Computed values

Within r²SCAN+U, RbFeMo$_{2}$O$_{8}$ (rubidium iron molybdate) [P$\bar{3}$, no. 147] is found to have a DOS effective mass m$_{d}$* of the conduction band of 7.3 m_e, an effective density of states in the conduction band at room temperature of 4.9e+20 cm^-3, a ΔE to next CB (same spin) of 0.07 eV, an effective mass (holes) of 7.4 m_e, a hole density-of-states effective mass of 12 m_e and a 300 K effective density of valence-band states N$_{V}$ of 1e+21 cm^-3. Within r²SCAN+rVV10, C$_{15}$H$_{16}$O$_{2}$S [P$\bar{1}$, no. 2] is found to have a DOS effective mass m$_{d}$* of the conduction band of 4.8 m_e, an effective density of states in the conduction band at room temperature of 2.7e+20 cm^-3, a ΔE to next CB of 0.08 eV, an effective mass (holes) of 20 m_e, a hole density-of-states effective mass of 9.4 m_e and a 300 K effective density of valence-band states N$_{V}$ of 7.3e+20 cm^-3. Within r²SCAN+rVV10, C4H12CuN8 [P-1] is found to have a DOS effective mass m$_{d}$* of the conduction band of 18 m_e, an effective density of states in the conduction band at room temperature of 1.9e+21 cm^-3, a ΔE to next CB (same spin) of 0.04 eV, an effective mass (holes) of 23 m_e, a hole density-of-states effective mass of 9.2 m_e and a 300 K effective density of valence-band states N$_{V}$ of 7e+20 cm^-3. C$_{16}$H$_{15}$Cl$_{2}$NO$_{2}$S [P$\bar{1}$, no. 2] was studied in r²SCAN+rVV10, where its DOS effective mass m$_{d}$* of the conduction band equals 6.0 m_e, its effective density of states in the conduction band at room temperature equals 3.7e+20 cm^-3, its ΔE to next CB equals 0.00 eV, its hole density-of-states effective mass equals 16 m_e, its 300 K effective density of valence-band states N$_{V}$ equals 1.6e+21 cm^-3 and its splitting of the top two valence bands equals 0.00 eV. Ba$_{2}$SiS$_{4}$ (barium orthothiosilicate) [P2$_{1}$/c, no. 14] was studied in r²SCAN+rVV10, where its DOS effective mass m$_{d}$* of the conduction band equals 3.7 m_e, its effective density of states in the conduction band at room temperature equals 1.8e+20 cm^-3, its ΔE to next CB equals 0.00 eV, its effective mass (holes) equals 2.3 m_e, its hole density-of-states effective mass equals 8.3 m_e and its 300 K effective density of valence-band states N$_{V}$ equals 6e+20 cm^-3. CdUF$_{6}$ [Fm$\bar{3}$m, no. 225] was studied in r²SCAN+U, where its DOS effective mass m$_{d}$* of the conduction band equals 5.8 m_e, its effective density of states in the conduction band at room temperature equals 3.5e+20 cm^-3, its ΔE to next CB (same spin) equals 0.11 eV, its ΔE from CBM to opposite-spin CBM equals 0.82 eV, its hole density-of-states effective mass equals 24 m_e and its 300 K effective density of valence-band states N$_{V}$ equals 2.9e+21 cm^-3. CuMgSi$_{2}$O$_{6}$ [C2/c, no. 15] was studied in r2SCAN meta-GGA, where its DOS effective mass m$_{d}$* of the conduction band equals 17 m_e, its effective density of states in the conduction band at room temperature equals 1.8e+21 cm^-3, its ΔE to next CB (same spin) equals 0.00 eV, its effective mass (holes) equals 17 m_e, its hole density-of-states effective mass equals 12 m_e and its 300 K effective density of valence-band states N$_{V}$ equals 1e+21 cm^-3. Within r2SCAN meta-GGA, K$_{4}$Pb$_{9}$ [P2$_{1}$/m, no. 11] is found to have a DOS effective mass m$_{d}$* of the conduction band of 2.8 m_e, an effective density of states in the conduction band at room temperature of 1.2e+20 cm^-3, a ΔE to next CB of 0.00 eV, an effective mass (holes) of 0.46 m_e, a hole density-of-states effective mass of 0.70 m_e and a 300 K effective density of valence-band states N$_{V}$ of 1.5e+19 cm^-3. Rb$_{2}$NaTlCl$_{6}$ [P2$_{1}$/c, no. 14] was studied in r²SCAN+rVV10, where its DOS effective mass m$_{d}$* of the conduction band equals 0.72 m_e, its effective density of states in the conduction band at room temperature equals 1.5e+19 cm^-3, its ΔE to next CB equals 0.53 eV, its effective mass (holes) equals 6.7 m_e, its hole density-of-states effective mass equals 10 m_e and its 300 K effective density of valence-band states N$_{V}$ equals 8.5e+20 cm^-3. Within r2SCAN meta-GGA, Na$_{4}$B$_{2}$O$_{5}$ [C2/c, no. 15] is found to have a DOS effective mass m$_{d}$* of the conduction band of 0.53 m_e, an effective density of states in the conduction band at room temperature of 9.8e+18 cm^-3, a ΔE to next CB of 2.49 eV, an effective mass (holes) of 15 m_e, a hole density-of-states effective mass of 24 m_e and a 300 K effective density of valence-band states N$_{V}$ of 2.9e+21 cm^-3. Within r2SCAN meta-GGA, ThZrN$_{2}$Te [P2$_{1}$/m, no. 11] is found to have a DOS effective mass m$_{d}$* of the conduction band of 1.9 m_e, an effective density of states in the conduction band at room temperature of 6.3e+19 cm^-3, a ΔE to next CB of 0.00 eV, an effective mass (holes) of 0.55 m_e, a hole density-of-states effective mass of 0.85 m_e and a 300 K effective density of valence-band states N$_{V}$ of 2e+19 cm^-3. BiNi$_{2}$BP$_{2}$O$_{10}$ [P2$_{1}$/m, no. 11] was studied in r²SCAN+U, where its DOS effective mass m$_{d}$* of the conduction band equals 11 m_e, its effective density of states in the conduction band at room temperature equals 9.2e+20 cm^-3, its ΔE to next CB (same spin) equals 0.07 eV, its effective mass (holes) equals 11 m_e, its hole density-of-states effective mass equals 11 m_e and its 300 K effective density of valence-band states N$_{V}$ equals 8.8e+20 cm^-3. NaTlMoCl$_{6}$ [P$\bar{3}$1c, no. 163] was studied in r²SCAN+U+rVV10, where its DOS effective mass m$_{d}$* of the conduction band equals 4.9 m_e, its effective density of states in the conduction band at room temperature equals 2.7e+20 cm^-3, its ΔE to next CB (same spin) equals 1.18 eV, its effective mass (holes) equals 1.9 m_e, its hole density-of-states effective mass equals 2.9 m_e and its 300 K effective density of valence-band states N$_{V}$ equals 1.2e+20 cm^-3. Within r²SCAN+rVV10, CH$_{7}$N$_{3}$O$_{4}$S [P2$_{1}$/c, no. 14] is found to have a DOS effective mass m$_{d}$* of the conduction band of 4.9 m_e, an effective density of states in the conduction band at room temperature of 2.7e+20 cm^-3, a ΔE to next CB of 0.00 eV, an effective mass (holes) of 16 m_e, a hole density-of-states effective mass of 17 m_e and a 300 K effective density of valence-band states N$_{V}$ of 1.8e+21 cm^-3. KTl(BH4)2 [R-3m] was studied in r2SCAN meta-GGA, where its DOS effective mass m$_{d}$* of the conduction band equals 2.1 m_e, its effective density of states in the conduction band at room temperature equals 7.9e+19 cm^-3, its ΔE to next CB equals 0.90 eV, its effective mass (holes) equals 1.0 m_e, its hole density-of-states effective mass equals 0.97 m_e and its 300 K effective density of valence-band states N$_{V}$ equals 2.4e+19 cm^-3. Cs$_{2}$AcPu$_{2}$O$_{7}$ [P1, no. 1] was studied in r2SCAN meta-GGA, where its DOS effective mass m$_{d}$* of the conduction band equals 11 m_e, its effective density of states in the conduction band at room temperature equals 8.7e+20 cm^-3, its ΔE to next CB (same spin) equals 0.17 eV, its effective mass (holes) equals 16 m_e, its hole density-of-states effective mass equals 11 m_e and its 300 K effective density of valence-band states N$_{V}$ equals 9.1e+20 cm^-3. Within r²SCAN+rVV10, IrSbXeF$_{12}$ [Cc, no. 9] is found to have a DOS effective mass m$_{d}$* of the conduction band of 28 m_e, an effective density of states in the conduction band at room temperature of 3.7e+21 cm^-3, a ΔE to next CB (same spin) of 0.07 eV, an effective mass (holes) of 19 m_e, a hole density-of-states effective mass of 14 m_e and a 300 K effective density of valence-band states N$_{V}$ of 1.3e+21 cm^-3. AgIrF$_{5}$ [C2/c, no. 15] was studied in r2SCAN meta-GGA, where its DOS effective mass m$_{d}$* of the conduction band equals 21 m_e, its effective density of states in the conduction band at room temperature equals 2.3e+21 cm^-3, its ΔE to next CB (same spin) equals 0.00 eV, its effective mass (holes) equals 4.1 m_e, its hole density-of-states effective mass equals 4.3 m_e and its 300 K effective density of valence-band states N$_{V}$ equals 2.3e+20 cm^-3. Tl2HgReCl8 [P-1] was studied in r²SCAN+rVV10, where its DOS effective mass m$_{d}$* of the conduction band equals 7.5 m_e, its effective density of states in the conduction band at room temperature equals 5.1e+20 cm^-3, its ΔE to next CB (same spin) equals 0.01 eV, its effective mass (holes) equals 3.7 m_e, its hole density-of-states effective mass equals 6.1 m_e and its 300 K effective density of valence-band states N$_{V}$ equals 3.8e+20 cm^-3. Within r2SCAN meta-GGA, WO3 [P63cm] is found to have a DOS effective mass m$_{d}$* of the conduction band of 2.4 m_e, an effective density of states in the conduction band at room temperature of 9.4e+19 cm^-3, a ΔE to next CB of 0.18 eV, an effective mass (holes) of 2.0 m_e, a hole density-of-states effective mass of 6.2 m_e and a 300 K effective density of valence-band states N$_{V}$ of 3.9e+20 cm^-3. Rb6InP3 [P1] was studied in r²SCAN+rVV10, where its DOS effective mass m$_{d}$* of the conduction band equals 0.25 m_e, its effective density of states in the conduction band at room temperature equals 3.1e+18 cm^-3, its ΔE to next CB equals 0.54 eV, its effective mass (holes) equals 12 m_e, its hole density-of-states effective mass equals 8.9 m_e and its 300 K effective density of valence-band states N$_{V}$ equals 6.6e+20 cm^-3. Within r2SCAN meta-GGA, Rb$_{2}$Li$_{2}$CeO$_{4}$ [C2/m, no. 12] is found to have a DOS effective mass m$_{d}$* of the conduction band of 18 m_e, an effective density of states in the conduction band at room temperature of 2e+21 cm^-3, a ΔE to next CB of 0.18 eV, an effective mass (holes) of 6.0 m_e, a hole density-of-states effective mass of 11 m_e and a 300 K effective density of valence-band states N$_{V}$ of 9.4e+20 cm^-3. Within r²SCAN+rVV10, BaHgSiS4 [Ama2] is found to have a DOS effective mass m$_{d}$* of the conduction band of 4.0 m_e, an effective density of states in the conduction band at room temperature of 2e+20 cm^-3, a ΔE to next CB of 0.11 eV, an effective mass (holes) of 0.85 m_e, a hole density-of-states effective mass of 1.2 m_e and a 300 K effective density of valence-band states N$_{V}$ of 3.1e+19 cm^-3. Within r²SCAN+rVV10, C$_{18}$H$_{30}$F$_{2}$O$_{2}$P$_{2}$ [P$\bar{1}$, no. 2] is found to have a DOS effective mass m$_{d}$* of the conduction band of 10 m_e, an effective density of states in the conduction band at room temperature of 8e+20 cm^-3, a ΔE to next CB of 1.42 eV, an effective mass (holes) of 17 m_e, a hole density-of-states effective mass of 13 m_e and a 300 K effective density of valence-band states N$_{V}$ of 1.2e+21 cm^-3.